When HfI4 adsorbed on a full inhibitor layer of acetylacetone (enol) (bound by Hacac + OH* → C5H7O2* + H2O; 3.3 per nm²) on amorphous HfO2 film surface with an areal OH density of 6.7/nm² (1.19 nm² cell) is calculated with HSE06-D3(BJ)//r2SCAN+rVV10 (remark: not checked against measurements; one patch of a glass that a learned potential made; the adsorbed precursor has a lower state, perhaps behind a barrier), the non-dissociative adsorption energy (negative if bound) is -0.82 eV.

When dicarbonyl(cyclopentadienyl)(ethyl)ruthenium adsorbed on methylated amorphous SiO2 as a model for SiOCH, with 2.8 Si–CH3 nm⁻² and 1.4 OH nm⁻² (1.45 nm² cell) is calculated with rev-vdW-DF2//r2SCAN+rVV10 (remark: not checked against measurements; one patch of a glass that a learned potential made; the slab may have a lower form), the non-dissociative adsorption energy (negative if bound) is -0.70 eV.

When H2 adsorbed on amorphous Si3N4 with 4.3 NH2 and 4.3 NH per nm², carrying the product of Ru(tmm)(CO)3 → Ru(tmm)(CO)2* + CO (1.16 nm² cell) is calculated with HSE06-D3(BJ)//r2SCAN+rVV10 (remark: not checked against measurements; one patch of a glass that a learned potential made; the slab has a lower form), the non-dissociative adsorption energy (negative if bound) is -0.11 eV.

We ran rev-vdW-DF2//r2SCAN+rVV10 on Hf(NO3)4 adsorbed on a full inhibitor layer of (dimethylamino)trimethylsilane (bound by SiMe3(NMe2) → SiC5H14N* + ½ H2; 1.9 per nm²) on pristine Ru(0001) (1.57 nm² cell) (remark: not checked against measurements; it binds more strongly between the inhibitors; the adsorbed precursor is ionized, so this holds only at about one per cell) and found that its non-dissociative adsorption energy (negative if bound) is -0.41 eV.

When phenol adsorbed on amorphous Al2O3 film surface with an areal OH density of 7.2/nm² (1.11 nm² cell) is calculated with rev-vdW-DF2//r2SCAN+rVV10 (remark: not checked against measurements; includes a surface proton's move; one patch of a glass that a learned potential made; the slab has a lower form), the non-dissociative adsorption energy (negative if bound) is -1.18 eV.

When RuO4 adsorbed on amorphous Si2N2O surface terminated with 1.7 NH2, 3.4 OH and 3.4 NH groups per nm² (1.18 nm² cell) is calculated with optB88-vdW//r2SCAN+rVV10 (remark: not checked against measurements; an electron probably moves on adsorption; one patch of a glass that a learned potential made; the slab has a lower form), the non-dissociative adsorption energy (negative if bound) is -0.57 eV.

When tricarbonyl(trimethylenemethane)ruthenium adsorbed on a full inhibitor layer of 3-hexyne (bound by hexyne → C6H9* + H*; 2.6 per nm²), less one molecule per cell, on bare C54-TiSi2(001) (1.57 nm² cell) is calculated with rev-vdW-DF2//r2SCAN+rVV10 (remark: not checked against measurements; the slab has a lower form), the non-dissociative adsorption energy (negative if bound) is -0.91 eV.

We ran r2SCAN+rVV10 on tricarbonyl(cycloheptatriene)molybdenum adsorbed on a full inhibitor layer of trimethoxy(propyl)silane (bound by Si(nPr)(OMe)3 → SiC5H13O2* + CH2O* + ½ H2; 2.0 per nm²), less one molecule per cell, on bare Mo(110) (1.54 nm² cell) (remark: not checked against measurements; a structure isn't fully relaxed) and found that its non-dissociative adsorption energy (negative if bound) is -2.50 eV.

When pyridine adsorbed on clean (100)-oriented TiN surface (1.16 nm² cell) is calculated with optB88-vdW//r2SCAN+rVV10 (remark: not checked against measurements), the non-dissociative adsorption energy (negative if bound) is -1.07 eV.

We ran HSE06-D3(BJ)//r2SCAN+rVV10 on TiCl4 adsorbed on a full inhibitor layer of bis(dimethylamino)dimethylsilane (bound by SiMe2(NMe2)2 + H* → SiC4H12N* + C2H7N; 2.0 per nm²), less one molecule per cell, on amorphous TiO2 with 4.1 OH per nm² (1.46 nm² cell) (remark: not checked against measurements; one patch of a glass that a learned potential made) and found that its non-dissociative adsorption energy (negative if bound) is -1.25 eV.

When pentakis(dimethylamido)tantalum adsorbed on pristine Co(0001) (0.84 nm² cell) is calculated with r2SCAN+rVV10 (remark: crowded by its periodic images), the non-dissociative adsorption energy (negative if bound) is -1.41 eV.

When bis(ethylcyclopentadienyl)ruthenium adsorbed on a full inhibitor layer of (dimethylamino)trimethylsilane (bound by SiMe3(NMe2) + H* → SiC3H9* + C2H7N; 2.8 per nm²), less one molecule per cell, on Cu2O(100) with 5.6 bridging OH per nm² (a model of copper's native oxide) (1.43 nm² cell) is calculated with r2SCAN+rVV10 (remark: not checked against measurements), the non-dissociative adsorption energy (negative if bound) is -0.87 eV.

We ran optB88-vdW//r2SCAN+rVV10 on HfCl4 adsorbed on a full inhibitor layer of diethyl sulfide (bound by Et2S → C2H5S* + C2H5*; 2.7 per nm²) on pristine W(110) (1.48 nm² cell) (remark: not checked against measurements) and found that its non-dissociative adsorption energy (negative if bound) is -0.63 eV.

We ran rev-vdW-DF2//r2SCAN+rVV10 on tetrakis(tert-butoxo)hafnium adsorbed on a full inhibitor layer of acetylacetone (enol) (bound by Hacac → C5H7O2* + ½ H2; 2.7 per nm²), less one molecule per cell, on bare Cu(111) (1.48 nm² cell) (remark: not checked against measurements; the inhibitors move aside, over an unknown barrier) and found that its non-dissociative adsorption energy (negative if bound) is -0.89 eV.

When Mo(CO)6 adsorbed on amorphous Ta2O5 film surface with an areal OH density of 4.7/nm² (1.27 nm² cell) is calculated with optB88-vdW//r2SCAN+rVV10 (remark: not checked against measurements; one patch of a glass that a learned potential made; the slab has a lower form), the non-dissociative adsorption energy (negative if bound) is -0.91 eV.